DFT results

| Formula | Symmetry | Functional | Result |
|---|---|---|---|
| Y2ZrIr3 | P63/mmc | r2SCAN | bare intraband plasma frequency ħω_p 2.91 eV; minimum unscreened plasma energy over polarizations 2.35 eV; ħω of the lowest plasmon 14.58 eV; plasmonic quality factor −ε1/ε2 at 633 nm 0.00; total solar absorptance of an opaque surface 43 %; luminous transmittance T_lum for a 10 nm thin film 21 % |
| Zn₃FeTi₈ | P4/mmm, tetragonal | r2SCAN | bare intraband plasma frequency ħω_p 3.31 eV; minimum unscreened plasma energy over polarizations 1.99 eV; ħω of the lowest plasmon 15.91 eV; plasmonic quality factor −ε1/ε2 at 633 nm 0.02; total solar absorptance of an opaque surface 43 %; luminous transmittance T_lum for a 10 nm thin film 18 % |
| TiHf₂Sc₃N₆ | C2/m, monoclinic | r2SCAN | bare intraband plasma frequency ħω_p 5.09 eV; minimum unscreened plasma energy over polarizations 4.57 eV; ħω of the lowest plasmon 2.34 eV; width of the transparent region above the plasmon frequency 0.24 eV; plasmonic quality factor −ε1/ε2 at 633 nm 2.0; total solar absorptance of an opaque surface 37 % |
| YLaAsTe | R3m, rhombohedral | r²SCAN+rVV10 | bare intraband plasma frequency ħω_p 3.82 eV; minimum unscreened plasma energy over polarizations 3.23 eV; ħω of the lowest plasmon 1.46 eV; width of the transparent region above the plasmon frequency 0.00 eV; total solar absorptance of an opaque surface 63 %; luminous transmittance T_lum for a 10 nm thin film 61 % |
| AuPd₃ | Imm2, orthorhombic | r2SCAN | bare intraband plasma frequency ħω_p 5.21 eV; minimum unscreened plasma energy over polarizations 4.69 eV; ħω of the lowest plasmon 23.22 eV; plasmonic quality factor −ε1/ε2 at 633 nm 0.50; total solar absorptance of an opaque surface 31 %; luminous transmittance T_lum for a 10 nm thin film 25 % |
| AlZn₂PdSr | Imm2, orthorhombic | r2SCAN | bare intraband plasma frequency ħω_p 5.47 eV; minimum unscreened plasma energy over polarizations 4.10 eV; ħω of the lowest plasmon 10.92 eV; plasmonic quality factor −ε1/ε2 at 633 nm 1.3; total solar absorptance of an opaque surface 25 %; luminous transmittance T_lum for a 10 nm thin film 32 % |
| Mg₁₂Y | I4/mmm, tetragonal | r2SCAN | bare intraband plasma frequency ħω_p 4.55 eV; minimum unscreened plasma energy over polarizations 4.05 eV; ħω of the lowest plasmon 10.91 eV; plasmonic quality factor −ε1/ε2 at 633 nm 1.2; total solar absorptance of an opaque surface 21 %; luminous transmittance T_lum for a 10 nm thin film 18 % |
| Ga₈Cu₂Ni | C2/m, monoclinic | r2SCAN | bare intraband plasma frequency ħω_p 7.19 eV; minimum unscreened plasma energy over polarizations 6.36 eV; ħω of the lowest plasmon 14.31 eV; plasmonic quality factor −ε1/ε2 at 633 nm 0.91; total solar absorptance of an opaque surface 21 %; luminous transmittance T_lum for a 10 nm thin film 14 % |
| Au₂Pd₃Ge | Cmmm, orthorhombic | r2SCAN | bare intraband plasma frequency ħω_p 5.21 eV; minimum unscreened plasma energy over polarizations 4.71 eV; plasmonic quality factor −ε1/ε2 at 633 nm 0.41; total solar absorptance of an opaque surface 35 %; luminous transmittance T_lum for a 10 nm thin film 31 %; width of the energy range where the principal components of Re ε differ in sign 0.00 eV |
| Zr2Ir12Si7 | P-3 | r2SCAN | bare intraband plasma frequency ħω_p 1.26 eV; minimum unscreened plasma energy over polarizations 1.06 eV; ħω of the lowest plasmon 23.38 eV; total solar absorptance of an opaque surface 46 %; luminous transmittance T_lum for a 10 nm thin film 18 %; width of the energy range where the principal components of Re ε differ in sign 0.00 eV |
| Al₂AgTi | P4/mmm, tetragonal | r2SCAN | bare intraband plasma frequency ħω_p 4.57 eV; minimum unscreened plasma energy over polarizations 4.19 eV; ħω of the lowest plasmon 16.36 eV; total solar absorptance of an opaque surface 48 %; luminous transmittance T_lum for a 10 nm thin film 27 %; width of the energy range where the principal components of Re ε differ in sign 0.00 eV |
| Ga₂CuNiSr₂ | Ibam, orthorhombic | r2SCAN | bare intraband plasma frequency ħω_p 3.61 eV; minimum unscreened plasma energy over polarizations 2.56 eV; ħω of the lowest plasmon 11.52 eV; plasmonic quality factor −ε1/ε2 at 633 nm 0.38; total solar absorptance of an opaque surface 41 %; luminous transmittance T_lum for a 10 nm thin film 38 % |
| In₃PdSr₂ | Cm, monoclinic | r2SCAN | bare intraband plasma frequency ħω_p 3.25 eV; minimum unscreened plasma energy over polarizations 2.23 eV; ħω of the lowest plasmon 10.88 eV; plasmonic quality factor −ε1/ε2 at 633 nm 0.19; total solar absorptance of an opaque surface 41 %; luminous transmittance T_lum for a 10 nm thin film 26 % |
| Zn₂AgMgLa₄ | R3̄m, rhombohedral | r2SCAN | bare intraband plasma frequency ħω_p 3.06 eV; minimum unscreened plasma energy over polarizations 2.97 eV; ħω of the lowest plasmon 4.84 eV; width of the transparent region above the plasmon frequency 0.00 eV; plasmonic quality factor −ε1/ε2 at 633 nm 0.25; total solar absorptance of an opaque surface 39 % |
| Fe₂DyGe₂ | I4/mmm, tetragonal | r2SCAN | bare intraband plasma frequency ħω_p 3.93 eV; minimum unscreened plasma energy over polarizations 3.72 eV; ħω of the lowest plasmon 16.57 eV; plasmonic quality factor −ε1/ε2 at 633 nm 0.05; total solar absorptance of an opaque surface 48 %; luminous transmittance T_lum for a 10 nm thin film 33 % |
| Ba4Pt2In3 | C2/m | r2SCAN | bare intraband plasma frequency ħω_p 2.47 eV; minimum unscreened plasma energy over polarizations 1.87 eV; ħω of the lowest plasmon 9.24 eV; plasmonic quality factor −ε1/ε2 at 633 nm 0.35; total solar absorptance of an opaque surface 45 %; luminous transmittance T_lum for a 10 nm thin film 41 % |
| Au₅Ag₆ | C2/m, monoclinic | r2SCAN | bare intraband plasma frequency ħω_p 6.90 eV; minimum unscreened plasma energy over polarizations 5.60 eV; plasmonic quality factor −ε1/ε2 at 633 nm 2.3; total solar absorptance of an opaque surface 22 %; luminous transmittance T_lum for a 10 nm thin film 49 %; width of the energy range where the principal components of Re ε differ in sign 0.00 eV |
| Zr5Si3Sb | P63/mcm | r2SCAN | bare intraband plasma frequency ħω_p 2.74 eV; minimum unscreened plasma energy over polarizations 2.15 eV; ħω of the lowest plasmon 17.01 eV; total solar absorptance of an opaque surface 46 %; luminous transmittance T_lum for a 10 nm thin film 26 %; width of the energy range where the principal components of Re ε differ in sign 0.00 eV |
| Ti2Ni2Rh2GaAl | P-4m2 | r2SCAN | bare intraband plasma frequency ħω_p 2.01 eV; minimum unscreened plasma energy over polarizations 1.71 eV; ħω of the lowest plasmon 16.90 eV; total solar absorptance of an opaque surface 46 %; luminous transmittance T_lum for a 10 nm thin film 16 %; width of the energy range where the principal components of Re ε differ in sign 0.00 eV |
| Ir₅Sc₆Ge | Immm, orthorhombic | r2SCAN | bare intraband plasma frequency ħω_p 3.61 eV; minimum unscreened plasma energy over polarizations 3.40 eV; ħω of the lowest plasmon 13.25 eV; plasmonic quality factor −ε1/ε2 at 633 nm 0.63; total solar absorptance of an opaque surface 38 %; luminous transmittance T_lum for a 10 nm thin film 43 % |
| GaIn₂La₅ | Pbam, orthorhombic | r2SCAN | bare intraband plasma frequency ħω_p 1.90 eV; minimum unscreened plasma energy over polarizations 1.50 eV; ħω of the lowest plasmon 11.58 eV; plasmonic quality factor −ε1/ε2 at 633 nm 0.18; total solar absorptance of an opaque surface 40 %; luminous transmittance T_lum for a 10 nm thin film 22 % |
| Zn₂LaLiGe₂ | P3̄m1, trigonal | r2SCAN | bare intraband plasma frequency ħω_p 2.49 eV; minimum unscreened plasma energy over polarizations 2.19 eV; ħω of the lowest plasmon 13.67 eV; total solar absorptance of an opaque surface 49 %; luminous transmittance T_lum for a 10 nm thin film 22 %; width of the energy range where the principal components of Re ε differ in sign 0.00 eV |
| SnCd₂Li₄ | R3̄m, rhombohedral | r2SCAN | bare intraband plasma frequency ħω_p 5.02 eV; minimum unscreened plasma energy over polarizations 3.85 eV; ħω of the lowest plasmon 10.78 eV; plasmonic quality factor −ε1/ε2 at 633 nm 0.58; total solar absorptance of an opaque surface 40 %; luminous transmittance T_lum for a 10 nm thin film 42 % |
| Pd4Au3In4 | Immm | r2SCAN | bare intraband plasma frequency ħω_p 5.38 eV; minimum unscreened plasma energy over polarizations 4.85 eV; plasmonic quality factor −ε1/ε2 at 633 nm 0.75; total solar absorptance of an opaque surface 31 %; luminous transmittance T_lum for a 10 nm thin film 32 %; width of the energy range where the principal components of Re ε differ in sign 0.00 eV |